Calculated properties

Crystal; Case; Theory; Remark; log10 of the equilibrium fractional coverage by the intact molecule at 250 °C, ignoring reactions
TiN(111), with a full layer of O in the places of the next N, and H on one O in three; dimethylbis(methylcyclopentadienyl)hafnium adsorbed, 1.62 nm² cell, gas at 10 Pa; transition-state theory on r2SCAN+rVV10; not checked against measurements; -4.1